Calculated properties

AlGaCa2O5 (No. 46) by DFT (r2SCAN) (remark: without LO-TO splitting) => highest-frequency Γ mode without LO–TO splitting 816 cm⁻¹
tantalum(V) oxybromide (No. 11) by DFT (r2SCAN) (remark: without LO-TO splitting) => highest-frequency Γ mode without LO–TO splitting 427 cm⁻¹